W2NbTa3 (#123) was studied in HSE12, where its volume equals 17.2 Å³ per atom.